Simulation summary

We ran LAK on r²SCAN geometries on a Ga atom (bonded to 4 O; 3.90 Å from the defect) at an O vacancy with one H 2.2 Å away (charge -1; as H on metal; the missing O was bonded to 2 Ga and 1 Zn; the metals nearest to the vacant site are Ga at 1.2 Å, Zn at 1.9 Å, Ga at 2.4 Å, Ga at 2.7 Å and Zn at 3.1 Å) in amorphous Ga-Zn-O with Ga:Zn = 2:1 (remark: such values missed their lab check; a learned potential made the glass; metals trap two of the electrons) and found that its C_Q(⁷¹Ga) is 26.7 MHz. When a Ga atom (bonded to 5 O; 3.97 Å from the defect) at an O vacancy holding two H (charge +2; as one H on metal and a hydroxyl; the missing O was bonded to 2 Ga and 1 Zn; nearest metals Ga at 1.5 Å, Zn at 2.4 Å, Ga at 2.5 Å, Zn at 3.1 Å and Zn at 3.3 Å) in amorphous Ga-Zn oxide (Ga:Zn = 1:1) is calculated with HSE06 on r²SCAN geometries (remark: such values missed their lab check; a learned potential made the glass), the C_Q(⁷¹Ga) is 22.6 MHz. We ran LAK on r²SCAN geometries on a Ga atom (bonded to 4 O; 2.99 Å from the defect) at an O vacancy (charge +2; the missing O was bonded to 3 Ga; nearest metals Ga at 2.1 Å, Ga at 2.4 Å, Ga at 3.0 Å, Ga at 3.1 Å and Ga at 3.6 Å) in amorphous In-Ga-O with In:Ga = 1:5 (remark: such values missed their lab check; a learned potential made the glass; includes a lasting rearrangement of the glass) and found that its C_Q(⁷¹Ga) is -34.2 MHz. When a Ga atom (bonded to 4 O; 3.64 Å from the defect) at an O vacancy holding two H (charge 0; as two H on metals; the missing O was bonded to 3 Ga; nearest metals Ga at 1.9 Å, Ga at 2.3 Å, Ga at 2.7 Å, Ga at 3.0 Å and Ga at 3.3 Å) in amorphous In-Ga-O with In:Ga = 1:2 is calculated with HSE06 on r²SCAN geometries (remark: such values missed their lab check; a learned potential made the glass; includes a lasting rearrangement of the glass), the C_Q(⁷¹Ga) is -12.3 MHz. When a Ga atom (neighbours O at 1.88, 1.93, 1.97, 2.02 and 2.24 Å; nearest metal Ga at 2.70 Å; 3.68 Å from the defect) at an O vacancy (charge +2; the missing O was bonded to 3 Ga; nearest metals Ga at 1.7 Å, Ga at 2.0 Å, Ga at 2.8 Å, Ga at 3.3 Å and Ga at 3.3 Å) in Ga2O3 in the amorphous phase is calculated with r2SCAN (remark: such values missed their lab check; a learned potential made the glass; includes a lasting rearrangement of the glass; the sign means little, as η is near 1), the C_Q(⁷¹Ga) is 32.3 MHz and the electric field gradient asymmetry parameter is 0.88. When a Ga atom (bonded to 4 O; 2.86 Å from the defect) at interstitial H (charge +1; as a hydroxyl; nearest metals Ga at 2.4 Å, Zn at 2.5 Å, Zn at 2.5 Å, Ga at 2.6 Å and Ga at 2.8 Å) in amorphous Ga-Zn-O with Ga:Zn = 5:1 is calculated with LAK on r²SCAN geometries (remark: such values missed their lab check; a learned potential made the glass), the C_Q(⁷¹Ga) is 12.0 MHz.